{"formula": "F at the Σ5 (310)[001] symmetric tilt grain boundary in fcc Cu", "case": "most stable site, one solute atom per 0.81 nm²", "xc": "DFT-r2SCAN", "minimum F-Cu distance from the solute [Å]": 2.04, "Bader charge of the fluorine solute [e]": -0.77, "fluorine solute atomic volume from Voronoi analysis [Å3]": 12.5}